Calculated properties

- pristine monoclinic HfO2(-111), ligand transfer O* + TaF5 → O-TaF4* + F*, which hands F to a top Hf atom (originally bonded to 6 O), 1.31 nm² cell: r2SCAN+rVV10 (remark: not checked against measurements; the ligand ends on another atom) ΔE (separated reactants → product, best site) -3.77 eV
- hydroxylated β-Ga2O3(010) surface with 5.8 terminal and 5.8 bridging OH groups per nm², C atom (in C2H5O; bonded to 2 H, O and C) of the adsorbed product of the step OH* + EtOH → OEt* + H2O, coverage 0.73 per nm²: r2SCAN+rVV10 (remark: the product may have lower forms) d_C-H 1.10 Å, d_C-O 1.42 Å, carbon–carbon bond length 1.52 Å, vertical offset Δz from the highest non-H atom of the pre-adsorption surface 0.7 Å
- c-Si, Ba_{Si}, charge +1, 1 unpaired electron, Ba relaxed off the site, no free-carrier scattering: HSE06 (partly with r2SCAN force constants) + T-matrix and Boltzmann transport (remark: the same calculation in r2SCAN missed its lab check on dopants that give free carriers; leaves out scattering by the defect's spin or reorientation; rough, as it's largely extrapolated to long waves; from a small supercell, whose images affect the defect strongly; rough, as an atom is too loosely held to be harmonic) phonon heat conductivity for 1 × 10²¹ defects per cubic centimeter at 300 K 8.28 W m⁻¹ K⁻¹
- a-InGaZnO (In:Ga:Zn = 2:1:2), O atom (bonded to 2 In and 2 Zn; 3.53 Å from the defect) at an O vacancy holding one H (charge +1; as H on metal; the missing O was bonded to 2 Ga and 1 Zn; nearest metals Ga at 1.7 Å, Zn at 2.1 Å, Ga at 2.8 Å, Zn at 2.9 Å and In at 3.4 Å): LAK on r2SCAN geometries (remark: such values missed their lab check; a learned potential made the glass; includes a lasting rearrangement of the glass) ¹⁷O quadrupole coupling C_Q (eQV_zz/h) 3.81 MHz
- C-type Y2O3, Ge_{Y}–V_{O}, in its lowest form at each charge: DFT (r2SCAN) (remark: not checked against measurements) lowest principal value of the elastic dipole tensor for q = +3, EF = E_VBM (positive = expansive) -10.3 eV, intermediate principal value of the elastic dipole tensor (positive = expansive) for charge state +3, Fermi level at the VBM -6.8 eV, elastic dipole tensor, max. principal value (q = +3, EF at VBM, > 0 for expansion) -2.7 eV
- TaN [P-62m], Ga migration by the vacancy mechanism, on Ta's site, paired with a vacancy of Ta: DFT (r2SCAN) (remark: not checked against measurements; activation energies built on it missed their lab check) migration barrier within the (001) plane 4.44 eV, upper bound on the migration barrier for three-dimensional diffusion 5.42 eV, highest transition-state energy among the impurity hops, referenced to the ground-state impurity–vacancy complex 3.96 eV
- hydroxylated (101) face of α-cristobalite SiO2 with 4.9 OH nm⁻² present as single silanols, band of the bend of CH bonded to two C and Zr (mixed with the C-C stretch of CH bonded to two C and Zr; the highest in wavenumber of 6 such; 2 modes per cell) at the reacting site after the step O-SiMe3* + ZrCp(NMe2)3 → O-Zr(C5H5)(NMe2)2* + SiMe3(NMe2) (earlier: SiMe3(NMe2) binds at O-H and loses NMe2 as HNMe2), 1.6 nm² cell: r2SCAN+rVV10 (remark: not checked against measurements; the product may have lower forms) absolute IR intensity A per cell (E-field perpendicular to the surface) 2.8 km/mol
- amorphous InGaZnO4 (cooled at 270 K/ps), Ga atom (neighbours O at 1.86, 1.86, 1.88, 2.09 and 2.14 Å; nearest metal Ga at 3.22 Å; 6.81 Å from the defect) at an O vacancy holding one H (charge 0; as H on metal; the missing O was bonded to 1 In and 2 Ga; nearest metals Ga at 1.7 Å, Ga at 1.7 Å, Zn at 2.9 Å, In at 3.4 Å and Zn at 3.5 Å): HSE06 on r2SCAN geometries (remark: not checked against measurements; a learned potential made the glass; this method's Ga and In couplings were 30 to 70% too small in two measured radicals; the isotropic part lacks core polarization; this form is never the stable one in HSE06) ⁶⁹Ga Fermi-contact hyperfine constant 48.6 MHz, principal ⁶⁹Ga hyperfine coupling constant of smallest magnitude 46.5 MHz, principal ⁶⁹Ga hyperfine coupling constant of intermediate magnitude 46.6 MHz, ⁶⁹Ga hyperfine principal value (largest in magnitude) 52.6 MHz
- Ru(tmm)(CO)3 adsorbed on Ru(10-15) precovered with 8.9 O per nm², 1.69 nm² cell, tmm: trimethylenemethane: rev-vdW-DF2 (remark: the layer rearranges into a higher form than its reference, and a lower one may exist; an adsorbed state may be short-lived; the layer has a lower arrangement that the search missed; the search may have missed a lower arrangement of the layer) net QTAIM charge on the adsorbate -0.54 e, work-function difference between the surface with and without the adsorbate 0.04 eV, highest adsorbate normal-mode frequency (harmonic approximation) 3118 cm-1
- α-Al2O3 [R-3c], Ca_{Al}, charge +1, spin 1, about C1 symmetry, nucleus: Ca with 6 O at 2.08 to 2.29 Å, part of the defect, 4.08 Å from the atom with the most spin: DD-PBE0 on HSE06 geometries (remark: the isotropic part lacks core polarization) ⁴³Ca Fermi contact coupling -12.4 MHz, anisotropic ⁴³Ca hyperfine constant b (A∥ = a + 2b) 1.68 MHz
- interstitial F at the Σ5 (310)[001] symmetric tilt grain boundary in θ-CuAl2, 1.1 solute atoms per nm²: DFT-PBEsol (remark: not checked against measurements; may include another fault beside the boundary) lowest segregation energy relative to the same kind of site in bulk CuAl2 (negative if bound) -0.03 eV
- amorphous In-Ga oxide (In:Ga = 1:2), O atom (neighbours Ga at 1.95 Å (which has 5 O), Ga at 1.99 Å (5 O), In at 2.15 Å (5 O), In at 2.49 Å (5 O); 2.69 Å from the defect) at an O vacancy holding one H (charge +1; as H on metal; the missing O was bonded to 3 In and 1 Ga; nearest metals Ga at 1.9 Å, In at 2.1 Å, In at 2.3 Å, In at 2.7 Å and In at 3.6 Å): r2SCAN ΔSCF (remark: not checked against measurements; a learned potential made the glass; without the cell's charged background, about 0.2 eV higher per unit of positive charge) O 1s core-level binding energy shift relative to the O average in the defect-free film 0.29 eV
- reaction Rh(CH2CHCH2)3(g) + Al(CH3)3(g) → RhAl(s) + 5/2 CH3CHCH2(g) + 9/4 C2H4(g): RPBE//rev-vdW-DF2 (remark: this method missed its lab check, putting depositions too far uphill) E_elec(products) − E_elec(reactants) -2.68 eV, Gibbs reaction energy at 200 °C, all gases at 1 bar each -4.63 eV, Gibbs reaction energy at 300 °C, all gases at 1 bar each -5.03 eV, Gibbs reaction energy at 400 °C, all gases at 1 bar each -5.42 eV
- gas-phase dissociative electron attachment e⁻ + NbCl4(NHMe) → NbCl3(NHMe)⁻ + Cl: CCSD(T)//ωB97X-D3(BJ) (remark: not checked against measurements; some of this molecule's thresholds have a large triples correction) thermochemical threshold at 0 K 1.41 eV
- bare tetragonal SrTiO3(001), TiO2-ended, ordered monolayer of the sulfonic acid C18H38O3S (R-SO3H → RSO3* + H*, R = octadecyl, H* on a surface anion): r2SCAN+rVV10 on rev-vdW-DF2 geometries (remark: not checked against measurements; a small difference, which magnifies errors) ΔE_rxn per additional molecule for a coverage change from 2.20 to 3.30 nm⁻² (exothermic if negative) -5.0 eV, ΔE_rxn per additional molecule for a coverage change from 3.30 to 4.95 nm⁻² (exothermic if negative) -2.5 eV
- amorphous In-Zn oxide (In:Zn = 1:2), Zn atom (neighbours O at 1.83, 1.83 and 2.00 Å; nearest metal Zn at 2.98 Å; 2.14 Å from the defect) at an O vacancy (charge +2; the missing O was bonded to 1 In and 3 Zn; nearest metals Zn at 2.1 Å, Zn at 2.3 Å, In at 2.6 Å, Zn at 2.9 Å and Zn at 2.9 Å): DFT (r2SCAN) (remark: such values missed their lab check; a learned potential made the glass) ⁶⁷Zn quadrupolar coupling constant C_Q 50.8 MHz, asymmetry parameter of the nuclear quadrupole interaction 0.74
- C2H2* → 2 CH* on N-precovered, Si-terminated Mo3Si(110) (11.8 N nm⁻²), 1.35 nm² cell: rev-vdW-DF2 (remark: this method missed its lab check on clean surfaces' barriers; the surface itself rearranges; the layer rearranges into a higher form than its reference, and a lower one may exist; the layer has a lower arrangement that the search missed; the layer rearranges into a lower form than its reference; may include a further rebuilding of the surface) energy barrier for the surface reaction from the adsorbed initial state 1.31 eV, activation energy of the reverse reaction from the separately adsorbed products 1.96 eV
- 6-layer WSe2 stack with stacking sequence AbA CaC BcB CaC AbA BcB from bottom to top, sites lettered from the bottom, anions in capitals: rev-vdW-DF2 with spin-orbit coupling (remark: not checked against measurements) CBM weight on layer 5 from the bottom 8 %, CBM weight on layer 6 from the bottom 2 %
- Mo/Mo(110), single adatom at a close-packed step with alternating Mo and Ni edge atoms: DFT-PBEsol (remark: the same calculation in r2SCAN+rVV10 missed its lab check on barriers; the adatom is metastable, as it's lower once it enters or rearranges the surface; the added element's arrangement is assumed) push-out barrier for step descent, from the upper edge 0.353 eV, EES (exchange), descent saddle relative to terrace saddle 0.183 eV
- non-polar orthorhombic (Pbcn) HfO2 with S on 1.56% of the anion sites, stress-free, Hf32O63S cell: DFT-PBEsol (remark: not checked against measurements) short lattice constant of the pseudocubic cell 4.925 Å, bpc (apc ≤ bpc ≤ cpc) 5.210 Å, largest pseudocubic lattice parameter 5.722 Å
- hexagonal Ti5Si3 [P6_3/mcm], vanadium diffusing by the vacancy mechanism, on Ti's site, paired with a vacancy of Ti: DFT (r2SCAN) (remark: not checked against measurements; activation energies built on it missed their lab check) migration energy along [001] 3.17 eV, upper bound on the migration barrier for three-dimensional diffusion 3.71 eV, highest transition-state energy among the impurity hops, referenced to the ground-state impurity–vacancy complex 2.47 eV
- wurtzite GaN, Mn_{Ga}–V_{N}, charge +3, spin 2, about Cs symmetry, nucleus: N with 1 Mn at 1.88 Å and 3 Ga at 1.93 to 1.99 Å, 1.88 Å from the atom with the most spin, mean of 2 alike: PBEsol on HSE06 geometries a_iso(¹⁴N) 0.58 MHz, ¹⁴N dipolar HFCC A_dip (A∥ = A_iso + 2A_dip) -1.13 MHz, ¹⁴N nuclear quadrupole coupling constant -1.09 MHz, Voronoi spin population of the atom 0.068 electrons
- Ga atom dissolved interstitially in amorphous Ru46W28N26, relaxed from the largest voids, mean over sites: PBEsol on r2SCAN geometries (remark: the same calculation in r2SCAN missed its lab check; a learned potential made the glass; the glass settled further at some sites; single hops understate the barrier to diffusion) lowest hopping barrier (single jump) 1.41 eV
- the aqueous conversion of [Zr(HPO4)(OH)(H2O)4]⁺ (pentagonal bipyramidal, singlet, ligand bound by 2 phosphoryl O, protonated at phosphoryl O) to [Zr(H2PO4)(OH)2(H2O)4]⁺ (capped trigonal prismatic, singlet, ligand bound by 1 phosphoryl O, protonated at phosphoryl O ×2), balanced by liquid water; ligand, in any protonation state: phosphate: ωB97M-V/SMD//B3LYP-D4 with 12 explicit outer waters and a learned potential's vibrations (remark: not checked against measurements; unsure by about 10 kJ/mol) standard Gibbs free energy change at 25 °C 15.0 kJ mol⁻¹
- P6₃mc phase of ZnO with 1.39% of its zinc atoms replaced by molybdenum (5.9×10²⁰ cm⁻³), periodic array of neutral dopants, at the undoped r2SCAN lattice, site symmetry 3m, no spin-orbit coupling: DFT (r2SCAN) (remark: not checked against measurements) calculated majority-spin in-gap impurity band centroid above the valence band edge 0.82 eV, calculated lower edge of the spin-up (majority) impurity band in the bandgap relative to EV 0.81 eV, calculated highest energy of the dopant-induced gap band in the majority spin channel with respect to the VBM 0.82 eV, fractional occupation of the majority-spin impurity band in the band gap 100 %, Mo character of the majority-spin in-gap impurity band 69 %, combined contribution of the sites adjacent to the Mo dopant to the spin-majority defect band in the gap 19 %
- (Li, Ti)-codoped w-GaN with Li on 2.08% and Ti on 4.17% of cation sites, stress-free, one quasi-random Ga45Ti2LiN48 cell, uniform polarization reversal through the layered hexagonal structure: r2SCAN+rVV10 average displacement of the anions with respect to the cations 1.268 Å, effective charge of an anion over its travel -2.97 e
- monoclinic ZrO2 [P2_1/c], Pd_{Zr}, charge -3, spin 1/2, about C1 symmetry, nucleus: O with 4 Zr at 2.10 to 2.31 Å, 4.59 Å from the atom with the most spin: DD-PBE0 on HSE06 geometries isotropic ¹⁷O hyperfine constant A_iso -2.97 MHz, axial component of the ¹⁷O hyperfine tensor, (A∥ − A_iso)/2 -0.81 MHz, ¹⁷O quadrupole coupling constant -0.75 MHz, Voronoi spin population of the atom 0.005 electrons
- the reaction SiH3N(CH3)2* → N(CH3)2* + SiH3* on Ni/Si-terminated NiSi(111) precovered with 2.6 PF3 per nm², 1.16 nm² cell: harmonic transition-state theory on r2SCAN+rVV10//rev-vdW-DF2 (remark: the same calculation in rev-vdW-DF2 missed its lab check on clean surfaces' barriers; the layer rearranges into a higher form than its reference, and a lower one may exist; an adsorbed state may be short-lived; the saddle has no imaginary mode on a rigid slab; may be too fast, as any rise to the separated fragments isn't counted) log10(kf/s⁻¹) at 200 °C 10.5, log10(kf/s⁻¹) at 300 °C 10.9, log10(kf/s⁻¹) at 400 °C 11.2
- amorphous sp² network of BN, reaction B-N + H2S → B-SH + H-N of one molecule with one B-N bond, at one 1.42 Å bond picked as typical, with the attacked B bonded to 3 N, and the leaving N to 3 B at angles of 102° and 115° to the bond, with the molecule beside it, before it reacts: r2SCAN+rVV10 (remark: the glass is a bond-switching model) q_Bader(attacked B) 2.28 e, Bader charge of the leaving nitrogen -2.28 e, Bader charge of the molecule-derived S 0.02 e, partial charge (Bader) on the transferred H 0.01 e
- (111) face of bare gold, ordered monolayer of the phosphonic acid C11H23O3P (R-PO(OH)2 → RPO3H* + ½ H2, R = undec-10-enyl), 3.43 molecules per nm², 1 per cell: rev-vdW-DF2 (remark: this kind of calculation missed its lab check; such changes were mostly too negative; without the herringbone reconstruction) Φ_coated − Φ_uncoated -0.65 eV
- clean (111) surface of iridium, band of the antisymmetric Ru-C stretch of CH bonded to two C and Ru (mixed with the skeletal bend at CH bonded to two C and Ru; the higher in wavenumber of 2 such; 3 modes per cell) at the reacting site after the step Ru(EtCp)2 → C14H17Ru* + H* (Ru(EtCp)2 dissociates at a C-H bond of an ethyl's CH3), 1.0 nm² cell: DFT-PBEsol (remark: such values missed their lab check in r2SCAN+rVV10; the product may have lower forms) harmonic freq. (intensity-weighted avg.) 447 cm-1
- Si dangling bond (Ge, O, Si back bonds) near the interface in HfO2/SiO2/Si0.5Ge0.5(001) strained to match Si, 0.7 Å into the Si0.5Ge0.5 from interface 1, the upper (001) face of Si0.5Ge0.5 against SiO2, total charge +1, reaction: Si-H + H on an anion → bare Si + H2: DFT (r2SCAN) (remark: one path at one site in one model; the same calculation in HSE06 missed its lab check) relative IS energy (reference: neutral dangling bond alone + H2 gas + hole at Ev of Si0.5Ge0.5) 0.38 eV, ETS relative to isolated DB⁰ + H2(g) + h⁺ at the Si0.5Ge0.5 VBM 0.57 eV, final-state energy relative to the isolated neutral dangling bond, gas-phase H2 and a hole at the Si0.5Ge0.5 VBM 0.29 eV